Formula & Symmetry & Case & Method & Remark & Result \\
\hline
the reaction CH3CH(CH3)OH* → CH3CH(CH2)OH* + H* on Mo(110) precovered with 10.7 O per nm² & - & 1.12 nm² cell & harmonic transition-state theory on r2SCAN+rVV10//rev-vdW-DF2 & the same calculation in rev-vdW-DF2 missed its lab check on clean surfaces' barriers; the layer has a lower arrangement that the search missed; the barrier may be too high, as the path starts above the reactants' lowest state; may be too fast, as any rise to the separated fragments isn't counted & log10 of the forward rate constant in s⁻¹ (200 °C) -2.4; log10 of the forward rate constant in s⁻¹ (300 °C) 0.1; log10 of the forward rate constant in s⁻¹ (400 °C) 1.9 \\
amorphous In-Ga oxide (In:Ga = 3:1) & - & Ga atom (neighbours O at 1.87, 1.93, 1.96 and 1.96 Å; H at 1.73 Å; nearest metal Ga at 3.03 Å; 1.72 Å from the defect) at interstitial H (charge -1; as H on metal; nearest metals Ga at 1.7 Å, In at 2.3 Å, Ga at 2.9 Å, Ga at 3.2 Å and In at 3.3 Å) & HSE06 ΔSCF on r2SCAN geometries & not checked against measurements; a learned potential made the glass; usually not the lowest form at this charge; without the cell's charged background, about 0.2 eV higher per unit of positive charge & core-level Ga 2p binding-energy shift (relative to its element's mean in the defect-free film) -0.64 eV \\
decomposition of Al(CH$_{3}$)$_{3}$* to Al(CH$_{3}$)$_{2}$* + CH$_{3}$* on CH$_{2}$CHCH$_{2}$-covered Al/Ir-terminated IrAl(110) at 2.9 CH$_{2}$CHCH$_{2}$/nm² & - & 1.02 nm² cell & rev-vdW-DF2 & this method missed its lab check on clean surfaces' barriers; no saddle, as the path falls straight to the products & energy of the proposed path's top above the separately adsorbed products 0.68 eV; energy of the proposed path's top relative to the gas-phase reactant -1.40 eV \\
α-Al$_{2}$O$_{3}$ & - & Ni substituting for Al, charge -2, spin 1/2, about C1 symmetry & PBEsol on HSE06 geometries & - & net spin on all the Al atoms 0.00 electrons; net spin on all the Ni atoms 0.90 electrons; net spin on all the O atoms 0.10 electrons \\
H interstitial in amorphous In-Sn-Zn-O (In:Sn:Zn = 1:1:1) & - & mean over samples & HISS + transition-state theory with r2SCAN prefactors & a learned potential made the glass; the activation energy is too high, to judge by measurements on In-Ga-Zn oxides & log10 of the defect's diffusivity in cm²/s (at 100 °C, Fermi level at the conduction band minimum, with trapping at charge -1) -21.5; log10 of the defect's diffusivity in cm²/s (at 200 °C, Fermi level at the conduction band minimum, with trapping at charge -1) -17.2; log10 of the defect's diffusivity in cm²/s (at 300 °C, Fermi level at the conduction band minimum, with trapping at charge -1) -14.4; log10 of the defect's diffusivity in cm²/s (at 400 °C, Fermi level at the conduction band minimum, with trapping at charge -1) -12.4 \\
Zn_6 on NH-terminated TiN(111), NH filling every site of the next N layer & - & unreacted with the surface & DFT (PBEsol) & the same calculation in r2SCAN+rVV10 missed its lab check; an idealized termination & energy of the heaped or upright form less the flat-lying form -0.70 eV \\
orthorhombic ordered Mg$_{0.5}$Zn$_{0.5}$O & No. 26 & Ir substituting for Mg, an ordered alloy & HSE06 hybrid DFT & a further charge may be stable & highest stable charge 3 e \\
3R-MoS$_{2}$ & - & C substituting for S, on the 3a site with 3 Mo neighbours at a mean 2.40 Å & DD-RSH-CAM & - & zero phonon line (hole capture at charge -1) 0.68 eV; relaxation energy (hole capture at charge -1) 0.14 eV; mean phonon energy (hole capture at charge -1) 49 meV; lower bound on the Huang Rhys factor (hole capture at charge -1) 2.8; classical barrier to nonradiative capture (hole capture at charge -1) 0.52 eV; emission peak if radiative (hole capture at charge -1) 0.54 eV \\
α-cristobalite SiO$_{2}$(101) with 4.9 Q³ silanols/nm² & - & O atom (in F4HO2W; bonded to O and W) of the adsorbed product of the step O-WF5* + H2O2 → O-WF4(OOH)* + HF (earlier: WF6 binds at O-H and loses F as HF), coverage 0.61 per nm² & HSE06 ΔSCF on r2SCAN+rVV10 geometries & its lab check passed, but had no case like this; the product may have lower forms; less sure, as electrons probably drifted into a level that the hole pulls down & core-level O 1s binding energy (from the vacuum level of the adsorbate-free surface, calibrated to one measured line) 539.48 eV; core-level O 1s binding-energy shift (relative to the substrate's own line) 1.53 eV \\
free-standing (10$\bar{1}$0) film of 4 cation layers cut from hexagonal (P-3m1) La$_{2}$O$_{3}$ & - & indexed on a 3.9 × 3.9 × 6.1 Å cell, 2×1 cell, with 5 H2O taken up on each face per 48 Å² cell & LDA on r2SCAN+rVV10 geometries & not checked against measurements & energy relative to the bulk hexagonal (P-3m1) phase and free H2O at 0 K -518.9 meV per cation \\
beta-Si$_{3}$N$_{4}$ & - & K substituting for Si, charge -3, K relaxed off the site, like an interstitial beside a vacancy, no free-carrier scattering, 1e20 defects/cm³, averaged over directions & PBEsol (partly with r2SCAN force constants) + T-matrix and Boltzmann transport & the same calculation in r2SCAN missed its lab check on dopants that give free carriers; the defect's scattering is probably a little low; this method makes the pure crystal's conductivity far too high; rough, as a distortion around the defect is nearly unstable & added thermal resistivity at 300 K 9.7 m K/kW \\
near-interface V_Ga at the Al$_{2}$O$_{3}$/In$_{0.5}$Ga$_{0.5}$As(001) interface, As-terminated & - & 5.4 Å into the In0.5Ga0.5As from interface 1, the upper As-terminated (001) face of In0.5Ga0.5As against Al2O3, at a site bonded to 4 As & r2SCAN meta-GGA & one site in one model; shallow levels aren't counted; the defect moves or rebonds away from this site & stable charge across the gap of In0.5Ga0.5As 1 e \\
gaseous Ga(acac)3 & - & name: tris(acetylacetonato)gallium & binary-encounter-Bethe (BEB) theory on G0W0 levels//ωB97X-D3(BJ) & not checked against measurements & electron-impact ionization rate coefficient (Maxwellian electrons, kT = 2 eV) 1.5e-15 m³/s; electron-impact ionization rate coefficient (Maxwellian electrons, kT = 3 eV) 1.1e-14 m³/s; electron-impact ionization rate coefficient (Maxwellian electrons, kT = 5 eV) 6.6e-14 m³/s; electron-impact ionization rate coefficient (Maxwellian electrons, kT = 10 eV) 3.4e-13 m³/s \\
Ru(0001), with a quarter layer of O in hcp hollows (2×2) & - & gain peak (mostly the umbrella of CH3 bonded to C) in the infrared difference spectrum (after less before, reacting groups only, field normal to the surface, 20 cm-1 line width) of the step ZnEt2 → ZnEt* + Et*, 1.0 nm² cell & r2SCAN+rVV10 & not checked against measurements; the product may have lower forms & infrared intensity gained (per cell, as that of one line of the same height) 3.1 km/mol \\
RhSi & Pnma & dissolved Ca, rich limits set by the pure elements or spontaneous vacancies, ignoring other compounds & RPBE on r2SCAN geometries & the same calculation in r2SCAN missed its lab check; this route is in doubt & equilibrium activation energy of diffusion by Si vacancies, from its most stable site (Rh-rich) 1.87 eV; equilibrium activation energy of diffusion by Si vacancies, from its most stable site (Si-rich) 4.30 eV \\
a regular Ge-Ge bond with added H near the interface of GeO2 on Ge(001) & - & 1.1 Å into the Ge from interface 1 & TASK & one site in one model; one charge is only metastable; the passivant doesn't stay bonded at the defect; the defect moves or rebonds away from this site; includes a wider rearrangement of the stack; the same calculation in HSE06 missed its lab check & transition level above valence band of Ge (+1/0) -0.18 eV; transition level above valence band of Ge (+1/-1) -0.13 eV; transition level above valence band of Ge (0/-1) -0.09 eV \\
Nb & Im-3m & dissolved Na & RPBE on r2SCAN geometries & the same calculation in r2SCAN missed its lab check on differences between solutes & equilibrium activation energy of diffusion by vacancies, from its most stable site 2.77 eV \\
aqueous cleavage of the Si-As bond of SiH2(OH)-AsH2 (a cluster model of arsenic-doped silicon) by water (helped by H3PO4) & - & 3 further explicit waters, etchant at 1 mol/L, direct path with no adduct & r2SCAN-D4/SMD//B3LYP-D4 & this method missed its lab check & Gibbs energy barrier at 25 °C (largest rise from the reactants or any minimum reached first) 66.8 kJ/mol; log10 of the Eyring rate per bond in s⁻¹ (25 °C, 1 mol/L of etchant) 1.1 \\
luzonite-type Ga$_{0.75}$Al$_{0.25}$As & - & Hf substituting for Ga, an ordered alloy, with the pure elements as reservoirs & rev-vdW-DF2 with HSE06 band edges & not checked against measurements & formation energy with Fermi level in mid gap 0.86 eV; most stable charge with Fermi level in mid gap 1 e \\
the reaction Pt(cyclo[CH2CH2CHCHCH2CHCHCH])(CH3)2* → Pt(CH3)2* + cyclo[CH2CH2CHCHCH2CHCHCH]* on Pt(111) & - & - & r2SCAN+rVV10//rev-vdW-DF2 & the same calculation in rev-vdW-DF2 missed its lab check; an adsorbate's ring lies on the surface, and has nearly left its metal & activation barrier from the adsorbed reactant 0.72 eV \\
Ag substituting for Rh at the Σ5 (310)[001] symmetric tilt grain boundary in CsCl-type RhAl & - & one solute atom per 0.84 nm² & r2SCAN meta-GGA & not checked against measurements & segregation energy from a substitutional site in bulk RhAl (negative if bound) (most stable site) -1.45 eV \\
SiCl$_{2}$I(a) → SiClI(a) + Cl(a) on the Si-terminated (110) face of Mo$_{5}$Si$_{3}$ & - & - & RPBE//rev-vdW-DF2 & not checked against measurements & reaction energy (each species adsorbed separately) -1.27 eV \\
IrCl3 adsorbed on Ir(111) precovered with 7.8 Cl per nm² & - & 1.03 nm² cell & optB88-vdW//rev-vdW-DF2 & the same calculation in rev-vdW-DF2 missed its lab check on clean surfaces; the layer rearranges into a higher form than its reference, and a lower one may exist; an adsorbed state may be short-lived; the search may have missed a lower arrangement of the layer & adsorption energy (negative if bound) -2.32 eV \\
adsorbed Ni(CH$_{3}$NC(CH$_{3}$)NCH$_{2}$) fragment on the Al-terminated (100) facet of NiAl & - & - & rev-vdW-DF2 & - & shortest bond from adsorbate Ni to surface Al 2.35 Å; shortest bond from adsorbate Ni to surface Ni 2.74 Å; shortest bond from adsorbate C to surface Al 2.06 Å; shortest bond from adsorbate N to surface Al 1.97 Å; longest C-N bond length within the adsorbate 1.48 Å; C-C bond length within the adsorbate 1.51 Å \\
pristine TiC(100) & - & ordered monolayer of the thiol C10H5F17S (R-SH → RS* + ½ H2, R = 1H,1H,2H,2H-perfluorodecyl), 3.57 molecules per nm², 2 per cell & rev-vdW-DF2 & this kind of calculation missed its lab check & monolayer thickness (from the uncoated surface's top atom to the molecules', not counting H) 14.6 Å \\
ZrO$_{2}$ (polar orthorhombic, Pca2_1) with Mg on 3.12% of cation sites and O-site vacancies of which 1.56% of O sites are compensating and 3.12% uncompensated & - & stress-free, one quasi-random Zr31MgO61 cell, uniform polarization reversal through the tetragonal structure & r2SCAN+rVV10 & - & volume per cation site (at the transition state) 33.82 Å³; computed band gap (at the transition state) 1.59 eV \\
bond scission in AlH(CH$_{3}$)$_{2}$* to give AlH(CH$_{3}$)* and CH$_{3}$* on Al-terminated RuAl(100) with a pre-existing F adlayer of 13.0 atoms per nm² & - & 1.07 nm² cell & harmonic transition-state theory on rev-vdW-DF2 & this method missed its lab check on clean surfaces' barriers; a bond is so stretched that an adsorbate may be little more than its pieces; the layer rearranges into a higher form than its reference, and a lower one may exist; the surface itself rearranges; the barrier may be too high, as the path starts above the reactants' lowest state; the saddle has no imaginary mode on a rigid slab; the saddle is mainly another motion than the bond's breaking & log10 of the backward rate constant in s⁻¹ (300 °C, per site at unit coverages) -15.1 \\
elementary step W(CH3)Br4* + * → WBr4* + CH3* on W(110) & - & - & r2SCAN+rVV10//rev-vdW-DF2 & this method puts whole depositions too far uphill & reaction energy (each species adsorbed separately) -1.10 eV \\
hydroxylated monoclinic-phase HfO$_{2}$ ($\bar{1}$11), OH site density 2.3 per nm² terminal plus 2.3 per nm² bridging & - & reaction O-H* + Sb(NMe2)3 → O-Sb(NMe2)2* + HNMe2 (first ligand exchange), 1.31 nm² cell & HSE06-D3(BJ)//r2SCAN+rVV10 & r2SCAN+rVV10 missed its lab check on barriers; the barrier may be largely the molecule's release from another site & activation barrier (from the adsorbed state) 0.39 eV; transition-state energy (relative to the separated reactants) -1.55 eV; reverse barrier (from the adsorbed products) 0.57 eV; overall barrier (largest rise from any state to a later one, desorption included) 0.39 eV \\
ordered Hf$_{0.5}$Zr$_{0.5}$O$_{2}$ & No. 7 & Ta-H pair (Ta$_{Hf}$–H$_{i}$), net spin 1 μB at charge -1 and 0 μB at charge -2, in a metastable form at charge -2 & HSE06 hybrid DFT & a lower electronic state was found; such energies were too low in their lab check & vertical photoionization energy (electron release from charge -2) 1.74 eV \\
reaction Pt(CH3)2(Cp)* → Pt(CH3)(Cp)* + CH3* on Si-terminated PtSi(011) (axes b < a < c) & - & - & rev-vdW-DF2 & this method missed its lab check & activation barrier from the adsorbed reactant 0.49 eV \\
interstitial O near the SiO$_{2}$/Si$_{0.75}$Ge$_{0.25}$(001) interface, with the Si$_{0.75}$Ge$_{0.25}$ strained to Si & - & 2.5 Å into the Si0.75Ge0.25 from interface 1, bonded to 2 Si at charge 0 & HSE06 hybrid DFT & one site in one model; shallow levels aren't counted & stable charge across the gap of Si0.75Ge0.25 0.00 e \\